Calculated properties

SevenNet-0 (machine-learned potential) run on (100) CuTiGe surface (I4/mmm), d_slab = 10.8 Å finished: surface energy = 1.59 J/m²